First-principles data

According to r²SCAN+rVV10, BuSH adsorbed on α-cristobalite SiO2(101) with 4.9 single silanols per nm² (intact molecule, surface coverage 0.61 nm^-2) has a d_min(H···S) for O-H···S hydrogen bonds donated by the surface of 2.48 Å and a largest S-C bond length change upon adsorption of 0.010 Å.